First-principles data

initial complex formed between Ru(NH2)F4 and NH3 in the gas phase before protolytic cleavage to Ru(NH2)2F3 and HF, doublet spin state
functional: ωB97X-D3(BJ)
Ru-F bond length (bond that breaks during the reaction): 1.84 Å
Ru–F Mayer BO (bond cleaved in the reaction): 0.82
H-N bond length (bond that breaks during the reaction): 1.02 Å
H–N Mayer BO (bond cleaved in the reaction): 0.97
d(Ru–N) for the bond formed by the reaction: 2.18 Å
Ru-N Mayer bond order (bond formed by the reaction): 0.46

gas-phase reaction RuO(OH)F3 + H2O → RuO(OH)2F2 + HF
functional: ωB97X-D3(BJ)
Ru–F bond distance (reacting bond, first reactant): 1.86 Å
Mayer bond order (MBO) of the reactive Ru–F bond in the first reactant: 0.79
q(Ru) (Hirshfeld, reactant 1): 0.97 e
reacting H-O bond distance in reactant 2: 0.96 Å
H–O Mayer bond order in the second reactant (reacting bond): 1.00

saddle point of the gas-phase RuF5 + (CH3)3CNH2 → Ru((CH3)3CNH)F4 + HF protolysis step, on the doublet potential energy surface
functional: ωB97X-D3(BJ)
remark: spin-contaminated
breaking ruthenium–fluorine bond distance: 2.19 Å
MBO(Ru–F) for the breaking bond: 0.42
breaking hydrogen–nitrogen bond distance: 1.45 Å
MBO(H–N) for the breaking bond: 0.25
Ru···N separation in the nascent bond: 1.93 Å
Mayer bond index for the forming Ru-N bond: 0.94